formula & case & theory & remark & result \\
\hline
m-ZrO$_2$ (110) slab in vacuum (P21/c, 8 cation layers) & 39 Å² surface cell, 2 H$_2$O added to each of the top and bottom faces & PBEsol on r2SCAN+rVV10 geometries & the same calculation in r2SCAN+rVV10 missed its lab check & specific surface energy (mean of both faces, relative to the crystal and free H2O at 0 K) 0.11 J/m2; binding energy per adsorbed H$_2$O relative to the pristine film (negative for favorable binding) -1.513 eV \\
unsupported 8-cation-layer (001) slab cleaved from ferroelectric o-HfO$_2$ (Pca21) & polarization along c, 1 F⁻ adsorbed on the positive surface and 1 O replaced by F on the negative surface per 26 Å² cell & HSE06 on r2SCAN+rVV10 geometries & not checked against measurements & specific surface energy (mean of both faces, relative to the crystal and free HF and H2O at 0 K) 1.08 J/m2; energy with respect to the bulk monoclinic (P21/c) phase and isolated HF and H$_2$O molecules at 0 K 293.4 meV per cation; energy of the uncleaved crystal above the bulk monoclinic phase (space group P21/c) 72.4 meV per cation; E$_{vac}$(P+ face) − E$_{vac}$(P− face) -0.67 eV \\
a free-standing (101) film of 5 cation layers cut from tetragonal (P42/nmc) Hf0.5Zr0.5O2 & indexed on a 3.6 × 3.6 × 5.2 Å cell, Hf and Zr in alternate planes, with 2 × (O replaced by NH) on each face per 45 Å² cell & r2SCAN on r2SCAN+rVV10 geometries & not checked against measurements & specific surface energy (mean of both faces, relative to the crystal and free NH3 and H2O at 0 K) 2.00 J/m2; energy with respect to the bulk monoclinic (P21/c) phase and isolated NH$_3$ and H$_2$O molecules at 0 K 677.5 meV per cation; energy of the uncleaved crystal above the bulk monoclinic phase (space group P21/c) 114.1 meV per cation; surface functionalization energy per O replaced by NH (from the bare film, reactant NH$_3$, byproduct H$_2$O, negative if downhill) 1.022 eV \\
freestanding anatase-phase (I41/amd) TiO$_2$ nanosheet with (112) faces and 6 cation layers & 29 Å² surface cell, 1 H$_2$O added to each of the top and bottom faces & LDA on r2SCAN+rVV10 geometries & the same calculation in r2SCAN+rVV10 missed its lab check & specific surface energy (mean of both faces, relative to the crystal and free H2O at 0 K) 0.22 J/m2; binding energy per adsorbed H$_2$O relative to the pristine film (negative for favorable binding) -1.586 eV \\